Computed values

TaWN2 (P3m1, trigonal), (11-20) surface plane, 4.5 Å thin film
functional: PBEsol
surface energy: 1.59 J/m2

CuAl6 (C2/m, monoclinic), neutral B_{i}, supercell size: 35 atoms, chemical potential limit: Al-rich
functional: PET-MAD-S 1.6 (machine-learned potential)
defect formation energy: 1.17 eV

LiSbTe2 (P-3m1, trigonal), (10-10) surface plane, 3.7 Å thin film
functional: r2SCAN
work function: 5.15 eV

HgPb2Sn (Cm, monoclinic), (010) surface plane, 6.8 Å thin film
functional: PBEsol
theoretical band gap: 0.00 eV

Nb2AsPO10 (P-4m2, tetragonal)
functional: MACE-MPA-0 (machine-learned potential)
energy of formation: -2.31 eV/atom

CaGa4O7 (C2/c, monoclinic), neutral v_{O} (site 4 of 4), 24-atom supercell, elemental reference states
functional: MACE-MPA-0 (machine-learned potential)
defect formation energy: 4.75 eV

Cs2MnH5F (I4mm)
functional: PBE
remark: doubtful: the cell and its end members may not have kept one structure
energy of mixing from Cs2MnF6 and Cs2MnH6 in the Fm-3m structure: -23.09 meV/atom

TiMoN (I-4m2, tetragonal), biaxially strained by +0.8% in the (001) plane
functional: PBE
density of states within about 0.4 eV of the Fermi level: 0.637 states/eV per atom